Computed values

| crystal | system | method | max. atomic spin moment m_s [μB] |
|---|---|---|---|
| 1T-Li2NiO2 | (0001) facet, 4.9-Å-thick slab | HSE12s | 1.749 |